1. In2Mg6N (#225): MS0 formation energy -0.30 eV per atom
2. ZnHgSSe (#160), biaxially strained by -1% in the (0001) plane: PET-OMAD-S (machine-learned potential) (remark: without LO-TO splitting) highest zone-center phonon frequency 296 cm⁻¹
3. ZnCuPdCa (#160): r2SCAN resistivity from phonons at 300 K (in the basal plane) 7.424 μΩ cm, resistivity from phonons at 300 K (along c) 22.21 μΩ cm, electron-phonon coupling constant λ 0.364, electrons' mean free path at 300 K 11.51 nm
4. Ca3Sb2S4Te2 (#166): SCAN+rVV10 hole mass (harmonic mean over directions) 0.813 m_e
5. SnCu2MgTe4 (#121): r2SCAN+rVV10 hole mass (harmonic mean over directions) 0.168 m_e
6. ZrV3Co2 (Fmm2): r2SCAN volume 13.8 Å³ per atom
7. Ni3In2Se2 (R-3m): optB88-vdW computed band gap 0.00 eV
8. Cu3Au3Ti2ZrHf3 (#35): r2SCAN+SOC density of states within about 0.4 eV of the Fermi level 0.506 states/eV per atom
9. AlY2ScN4 (#10): r2SCAN density 5.159 g/cm³, mean distance to the nearest neighbour 2.261 Å, lattice constant a 5.657 Å, lattice constant b 3.259 Å, lattice constant c 5.690 Å, β of the conventional cell 110.2 °
10. Mg4S5O3 (R3): MACE-MPA-0+D3(BJ) (machine-learned potential) shear modulus (Hill average) 31.84 GPa, Young's modulus (Hill average) 83.96 GPa, highest zone-centre vibration of the computed cell 550.2 cm⁻¹, energy of mixing from MgO2 and MgS2 in the Pa-3 structure -17.66 meV/atom, Poisson's ratio (Hill average) 0.319, longitudinal speed of sound in a polycrystal 6.477 km/s
11. PdTl2Cl3Br (#38), under uniaxial strain of -1.6% in the [001] direction: HSE06 computed band gap 1.97 eV
12. In3TiSc2 (#123): PBEsol spin polarisation near the Fermi level 14.35 %
13. SnBaSeO6 (#149): WC computed band gap 2.48 eV
14. In3Hg2Cu3Te8 (#81): LDA (remark: doubtful: it includes the strain energy of another functional's geometry) formation energy -0.18 eV per atom
15. CuGeSbTe (R3m), on the lattice of CuGeAsTe: r2SCAN density of states within about 0.2 eV of the Fermi level 0.145 states/eV per atom
16. B2 RuV: WC (remark: doubtful; without LO-TO splitting) highest zone-center phonon frequency 96 cm⁻¹